Crystal; Symmetry; System; Method; Remark; Result
pristine monoclinic HfO2(-111); -; "etch step *HfCl + HCl(g) → *HfCl-Cl + H (on 1 O) (HCl splitting its H-Cl bond; once the site has reacted with 1 HCl), 1.31 nm² cell"; RPBE//r2SCAN+rVV10; "not checked against measurements; other bonds change too; the product isn't quite the equation's"; reaction energy referenced to the separated reactants -0.25 eV
gas-phase reaction ZrF4 + N2H4 → Zr(NH2NH)F3 + HF; -; -; ωB97X-D3(BJ); -; "r(Zr–N) for the bond formed in the first product 2.02 Å; Mayer bond order of the new Zr-N bond in the first product 1.14; Hirshfeld charge q(Zr) in the first product 0.88 e; H-F bond length in the second product (bond formed by the reaction) 0.93 Å; MBO of the newly formed H–F bond in product 2 0.97"
gaseous tetraethoxozirconium (Zr(OEt)4); -; "C atom (bonded to 3 H and C; one of 4 alike), isolated molecule"; r2SCAN+rVV10; -; "bond length d(C-H) 1.09 Å; bond distance R(C–C) 1.52 Å"
ZnInGaO4; R3m; Fe-on-Ga substitution; HSE06 hybrid DFT; "less sure for a partly filled d or f shell; the host's gap may be too narrow; this method missed its lab check"; "(+/0) thermodynamic transition level above the valence band edge 0.75 eV; (+/0) thermodynamic transition level below the conduction band edge 2.28 eV"
Os; P63/mmc; vacancy-assisted Cu migration, on Os's site, paired with a vacancy of Os; optB86b-vdW on r2SCAN geometries; not checked against measurements; "in-plane migration barrier, (001) plane 2.75 eV; upper bound on the migration barrier for three-dimensional diffusion 2.87 eV; highest saddle-point energy for solute jumps, relative to the most stable solute–vacancy pair 1.23 eV; binding energy of the solute–vacancy pair (positive values mean binding) 0.32 eV"
4H-SiC; -; Se-on-C substitution, 4H polytype, hexagonal (h) C site, charge +2, no free-carrier scattering, 1e20 defects/cm³, averaged over directions; HSE06 (partly with r2SCAN force constants) + T-matrix and Boltzmann transport; "the same calculation in r2SCAN missed its lab check on dopants that give free carriers; the defect's scattering is probably a little low"; κ_lat at 300 K with the defect modeled as a pure force-constant perturbation 336 W/(m K)
c-Si; -; substitutional Cu atom, in its lowest form at each charge; DD-r2SCAN; the spin is unsure; "lowest eigenvalue of the elastic dipole tensor in charge state -1, with the Fermi level at the VBM (positive for lattice expansion) -11.3 eV; elastic dipole P_mid (intermediate eigenvalue, positive for outward expansion of the crystal), charge -1, EF = VBM 1.6 eV; largest elastic dipole eigenvalue at charge -1, Fermi energy at the valence-band maximum (positive if the lattice expands) 1.6 eV"
a-Al2O3 (7.2 OH/nm²); -; reaction O-H* + Si2H6 → O-SiH2(SiH3)* + H2, 1.11 nm² cell; rev-vdW-DF2//r2SCAN+rVV10; "not checked against measurements; includes a surface proton's move; one patch of a glass that a learned potential made; the slab has a lower form"; "final-state energy with products adsorbed, relative to reactants at infinite separation -0.45 eV; reaction energy to the fully separated products, referenced to the separated reactants -0.38 eV; ΔEr for non-interacting reactants going to non-interacting products, with the surface annealed -1.08 eV; desorption energy of the gaseous by-product 0.08 eV"